4H-silicon carbide [P6_3mc], pair made of an interstitial O atom and an interstitial H atom, 4H polytype, charge +1, on the C site with 4 Si at 1.88 to 1.90 Å, atom: O with 1 C at 1.42 Å and 2 Si at 1.75 Å, part of the defect by DFT-r2SCAN => net Bader charge on O in the ground state -1.50 e
hydroxylated m-ZrO2(-111) at a bridging OH coverage of 4.5 nm⁻², surface O atom (bonded to Zr, and to Zr of the adsorbate; accepting an H bond from O; 0.4 Å above the adsorbate-free surface's top heavy atom) beside the adsorbed product of the step O-Zr(NEtMe)3* + H2O → O-Zr(NEtMe)2(OH)* + HNEtMe (earlier: Zr(NEtMe)4 binds at O-H and loses NEtMe as HNEtMe), coverage 0.75 per nm² by r²SCAN on r²SCAN+rVV10 geometries (remark: the product may have lower forms) => net Bader charge of the oxygen atom in the ground state -1.24 e, O Bader charge (core-hole state, incl. hole charge) -0.77 e
hydroxylated wurtzite ZnO(0001), with 5.6 bridging OH per nm², surface O atom (bonded to H and Zn, and to Zr of the adsorbate; donating an H bond to O; 0.6 Å above the adsorbate-free surface's top heavy atom) beside the adsorbed product of the step O-H* + ZrCl4 → O-ZrCl3* + HCl, coverage 0.92 per nm² by r²SCAN on r²SCAN+rVV10 geometries (remark: the slab has an unscreened polarization field; the product may have lower forms) => net Bader charge of the oxygen atom in the ground state -1.34 e, O Bader charge (core-hole state, incl. hole charge) -0.84 e
ZrSiO4 [I41/amd], interstitial H, charge -1, atom: O with 1 Si at 1.71 Å and 2 Zr at 2.14 to 2.26 Å, 3.3 Å from the defect by DFT-r2SCAN => net Bader charge on O in the ground state -1.45 e, shift in the QTAIM atomic charge of O from its value in the defect-free crystal 0.03 e
hydroxylated monoclinic HfO2(-111) surface (2.3 terminal OH/nm², 2.3 bridging OH/nm²), surface O atom (bonded to Hf, and to Hf of the adsorbate; 0.1 Å above the adsorbate-free surface's top heavy atom) beside the adsorbed product of the step (O)2HfCl2* + H2O → (O)2HfCl(OH)* + HCl (earlier: HfCl4 binds at O-H and loses Cl as HCl, then the grafted group loses Cl as HCl to another O-H), coverage 0.76 per nm² by r²SCAN on r²SCAN+rVV10 geometries (remark: the product may have lower forms) => net Bader charge of the oxygen atom in the ground state -1.22 e, O Bader charge (core-hole state, incl. hole charge) -0.72 e
pristine AlN (10-10) facet, O atom (bonded to C, and to Al of the surface) of intact adsorbed acetylacetone (enol), coverage 1.08 per nm² by r²SCAN on r²SCAN+rVV10 geometries (remark: at best metastable, as a reacted form is lower) => net Bader charge of the oxygen atom in the ground state -1.38 e, O Bader charge (core-hole state, incl. hole charge) -0.79 e, Bader electrons gained by the adsorbate upon core-hole creation (overestimates the charge transfer) 0.17
additional O atom in a-Al60Ti40, in one cell, at the highest saddle of the easiest endless path, with nearby atoms Al 1.83, Al 1.86, Ti 1.96, Ti 2.47 Å away by DFT-r2SCAN (remark: a learned potential made the glass) => partial charge on oxygen from Bader analysis -1.66 e, approximate V̄_O per atom 7.3 Å^3, change in the cell's magnetic moment on adding O 1.72 μB, largest displacement magnitude among host atoms (on Al) 0.56 angstrom
alpha-quartz SiO2 [P3221], interstitial Ag, charge +1 by DFT-r2SCAN => O Bader charge (one atom, 3.3 Å from the defect center) -1.61 e, O Bader charge (one atom, 3.5 Å from the defect center) -1.61 e
alpha-Al2O3 [R-3c], Nb on Al's site, charge +2 by DFT-r2SCAN => mean Bader charge on 3 O atoms at 1.9 Å from the defect centre -1.43 e, mean Bader charge on 3 O atoms at 2.1 Å from the defect centre -1.53 e, Al Bader charge (one atom, 2.8 Å from the defect center) 2.51 e, mean Bader charge on 3 Al atoms at 2.9 Å from the defect centre 2.51 e, mean Bader charge on 3 O atoms at 3.2 Å from the defect centre -1.67 e, mean Bader charge on 2 Al atoms at 3.3 Å from the defect centre 2.51 e
β-gallia [C2/m], pair made of an O vacancy defect and Ga-site Sn, charge +1, on the O site with 3 Ga at 1.84 to 1.94 Å and the Ga site with 4 O at 1.84 to 1.87 Å by DFT-r2SCAN => mean Bader charge on 2 O atoms at 2.4 Å from the defect centre -1.29 e, mean Bader charge on 2 Ga atoms at 2.6 Å from the defect centre 1.90 e, O Bader charge (one atom, 2.6 Å from the defect center) -1.30 e, mean Bader charge on 4 O atoms at 3.0 Å from the defect centre -1.30 e, mean Bader charge on 2 O atoms at 3.1 Å from the defect centre -1.29 e, O Bader charge (one atom, 3.2 Å from the defect center) -1.30 e
bixbyite In2O3 [Ia-3], Ge on In's site next to interstitial F, charge 0, on the In site with 6 O at 2.18 Å by DFT-r2SCAN => O Bader charge (one atom, 3.0 Å from the defect center) -1.29 e, O Bader charge (one atom, 3.3 Å from the defect center) -1.29 e, In Bader charge (one atom, 3.5 Å from the defect center) 1.96 e, O Bader charge (one atom, 3.7 Å from the defect center) -1.28 e, O Bader charge (one atom, 3.9 Å from the defect center) -1.29 e, O Bader charge (one atom, 4.0 Å from the defect center) -1.27 e
clean rutile SnO2(110) surface, surface O atom (bonded to 3 Sn, and to Hf of the adsorbate; 1.3 Å below the adsorbate-free surface's top heavy atom) beside the adsorbed product of the step HfCl4 → HfCl3* + Cl*, coverage 0.78 per nm² by r²SCAN on r²SCAN+rVV10 geometries (remark: the product may have lower forms) => net Bader charge of the oxygen atom in the ground state -1.31 e, O Bader charge (core-hole state, incl. hole charge) -0.83 e
Si(111)–OH (one Si–OH bond on each surface Si), surface O atom (bonded to Si, and to Hf of the adsorbate; 0.1 Å below the adsorbate-free surface's top heavy atom) beside the adsorbed product of the step O-H* + HfCl4 → O-HfCl3* + HCl, coverage 0.87 per nm² by r²SCAN on r²SCAN+rVV10 geometries (remark: an idealized termination; the product may have lower forms) => net Bader charge of the oxygen atom in the ground state -1.44 e, O Bader charge (core-hole state, incl. hole charge) -0.86 e
bare Rh(111), O atom (in H2O; bonded to 2 H, and to Rh of the surface) of reacted H2O2 (split into O (on Rh) and H2O (on Rh)), coverage 1.01 per nm² by r²SCAN on r²SCAN+rVV10 geometries (remark: other products may be lower) => net Bader charge of the oxygen atom in the ground state -1.25 e, O Bader charge (core-hole state, incl. hole charge) -1.24 e, Bader electrons gained by the adsorbate upon core-hole creation (overestimates the charge transfer) 0.49
bare MgO(100), O atom (bonded to H and C, and to Mg of the surface; donating an H bond to O) of intact adsorbed MeOH, coverage 0.71 per nm² by r²SCAN on r²SCAN+rVV10 geometries => net Bader charge of the oxygen atom in the ground state -1.26 e, O Bader charge (core-hole state, incl. hole charge) -0.74 e, Bader electrons gained by the adsorbate upon core-hole creation (overestimates the charge transfer) 0.16
bare Ru(0001) slab, O atom (bonded to H and C) of intact adsorbed tBuCOOH, coverage 0.99 per nm² by r²SCAN on r²SCAN+rVV10 geometries => net Bader charge of the oxygen atom in the ground state -1.22 e, O Bader charge (core-hole state, incl. hole charge) -0.81 e, Bader electrons gained by the adsorbate upon core-hole creation (overestimates the charge transfer) 0.62